formula & space group & theory & remark & highest phonon wavenumber at q = 0 (without LO–TO splitting) [cm^-1] \\
\hline
Nb$_{6}$CP$_{2}$ & C2/m, no. 12 & SevenNet-l3i5 (machine-learned potential) & without LO-TO splitting & 698 \\
Fe$_{3}$PtNi$_{3}$ & I4mm, no. 107 & DFT-PBEsol & doubtful: it relaxed to a cell whose proportions differ from the given one's by over 8%; without LO-TO splitting & 302 \\
FePt$_{2}$Ga & I4/mmm, no. 139 & MACE-MPA-0 (machine-learned potential) & without LO-TO splitting & 177 \\
LaPdGaAl$_{2}$ & Imm2, no. 44 & DFT-PBEsol & without LO-TO splitting & 323 \\